Simulation summary

## K<sub>3</sub>AlTe<sub>3</sub> (P2<sub>1</sub>/c)
r2SCAN+rVV10 results
field gradient Vzz (Al): 1.27 ×10²¹ V/m²
field gradient's asymmetry (Al): 0.68
quadrupole coupling size (Al): 4.49 MHz
highest NQR line (Al): 1.25 MHz

## LuBr<sub>2</sub>Cl (C2/m)
r2SCAN+rVV10 results
field gradient Vzz (Lu): -2.50 ×10²¹ V/m²
field gradient's asymmetry (Lu): 0.64
quadrupole coupling size (Lu): 211 MHz
highest NQR line (Lu): 43.2 MHz
field gradient Vzz (Br): -11.2 ×10²¹ V/m²
field gradient's asymmetry (Br): 0.19

## TlV3O6(SeO3)2 (P63)
r2SCAN meta-GGA results
field gradient Vzz (Tl): 4.32 ×10²¹ V/m²
field gradient's asymmetry (Tl): 0.00
field gradient Vzz (V): -5.70 ×10²¹ V/m²
field gradient's asymmetry (V): 0.67
quadrupole coupling size (V): 7.17 MHz
highest NQR line (V): 1.46 MHz

## CeGdO<sub>2</sub>S (P3m1)
r2SCAN meta-GGA results
field gradient Vzz (Gd): 0.97 ×10²¹ V/m²
field gradient's asymmetry (Gd): 0.00
quadrupole coupling size (Gd): 29.9 MHz
highest NQR line (Gd): 15.0 MHz
field gradient Vzz (S): 1.27 ×10²¹ V/m²
field gradient's asymmetry (S): 0.00

## WMo2Fe (Cmmm)
r2SCAN meta-GGA results
field gradient Vzz (Fe): -1.40 ×10²¹ V/m²
field gradient's asymmetry (Fe): 0.88

## Sr<sub>3</sub>Mg<sub>2</sub>Pd<sub>4</sub> (C2/m)
r2SCAN meta-GGA results
field gradient Vzz (Mg): 2.15 ×10²¹ V/m²
field gradient's asymmetry (Mg): 0.60
quadrupole coupling size (Mg): 10.4 MHz
highest NQR line (Mg): 2.93 MHz

## Fr<sub>3</sub>O<sub>4</sub>At (Imm2)
r2SCAN+rVV10 results
field gradient Vzz (At): -62.2 ×10²¹ V/m²
field gradient's asymmetry (At): 0.08

## Tl<sub>3</sub>ScSb<sub>2</sub>S<sub>6</sub> (C2/m)
r2SCAN+rVV10 results
field gradient Vzz (Sc): 0.75 ×10²¹ V/m²
field gradient's asymmetry (Sc): 0.35
quadrupole coupling size (Sc): 3.99 MHz
highest NQR line (Sc): 0.845 MHz
field gradient Vzz (Sb): -0.45 ×10²¹ V/m²
field gradient's asymmetry (Sb): 0.34

## CH<sub>3</sub>NH<sub>3</sub>InI<sub>3</sub> (Pm)
r2SCAN+rVV10 results
field gradient Vzz (N): 1.09 ×10²¹ V/m²
field gradient's asymmetry (N): 0.48
quadrupole coupling size (N): 0.539 MHz
highest NQR line (N): 0.469 MHz
field gradient Vzz (In): 2.57 ×10²¹ V/m²
field gradient's asymmetry (In): 0.00

## Sr2La2MgMnO8 (P4/mmm)
r2SCAN+U results
field gradient Vzz (Mn): -3.16 ×10²¹ V/m²
field gradient's asymmetry (Mn): 0.00
quadrupole coupling size (Mn): 25.2 MHz
highest NQR line (Mn): 7.56 MHz

## Y<sub>2</sub>InAl (P4/mmm)
r2SCAN meta-GGA results
field gradient Vzz (Al): -0.13 ×10²¹ V/m²
field gradient's asymmetry (Al): 0.00
quadrupole coupling size (Al): 0.465 MHz
highest NQR line (Al): 0.140 MHz

## KTa(AsO<sub>4</sub>)<sub>2</sub> (C2/m)
r2SCAN meta-GGA results
field gradient Vzz (K): -1.86 ×10²¹ V/m²
field gradient's asymmetry (K): 0.19
quadrupole coupling size (K): 2.71 MHz
highest NQR line (K): 1.36 MHz
field gradient Vzz (Ta): -9.13 ×10²¹ V/m²
field gradient's asymmetry (Ta): 0.80